1. freestanding anatase (I41/amd) TiO2 (112) slab with 6 cation layers, with 1 × (O replaced by 2 F) on each face per 29 Å² cell: r²SCAN+rVV10 (remark: not checked against measurements; these methods wrongly put other TiO2 phases below rutile) energy relative to the bulk rutile (P42/mnm) phase and free HF and H2O at 0 K 67.2 meV per cation, relative energy of the corresponding bulk phase (bulk rutile, P42/mnm, taken as zero) -4.3 meV per cation